{"formula": "B-niobium pentoxide", "sg": "C2/c", "xc": "rev-vdW-DF2", "formation energy [eV per atom]": -2.81, "observed": "Nb2O5 (phase not stated): formation enthalpy -1905 kJ/mol (298 K)"}
{"formula": "In4Se5S", "sg": "I-4m2", "xc": "r2SCAN+rVV10", "bulk modulus [GPa]": 50}
{"formula": "SiO2", "sg": "I4/mmm", "xc": "r2SCAN, with faces that a learned potential relaxed and DFT didn't", "formation energy of a 5 nm particle, from slabs that a learned potential relaxed and DFT didn't [eV per atom]": -2.893}
{"formula": "orthorhombic AgBi5Nb4O18", "sg": "Pmc2_1", "case": "(1 1 0) surface", "xc": "r2SCAN", "surface energy [J/m²]": 1.00}
{"formula": "LiV7(NH3)Se14", "sg": "P1", "xc": "r2SCAN+rVV10", "exfoliation energy [meV/Å²]": 10.0}
{"formula": "La2Co5Ga2", "sg": "R-3m", "xc": "r2SCAN", "volume [Å³ per atom]": 16.1}
{"formula": "cubic Y3TiO6", "sg": "Ia-3", "xc": "r2SCAN+U", "volume [Å³ per atom]": 13.9}
{"formula": "monoclinic Zn3Ga10GeAs14", "sg": "C2", "xc": "r2SCAN", "formation energy [eV per atom]": -0.36}